Computed values

KGdOSe in R3m was studied in SevenNet-l3i5 (machine-learned potential) (remark: without LO-TO splitting), where its highest Γ-point phonon frequency equals 329 cm⁻¹.
Within rev-vdW-DF2, a sheet of rhombohedral graphite (carbon) (5L) (remark: without LO-TO splitting) is found to have a highest Γ-point phonon frequency of 1566 cm⁻¹.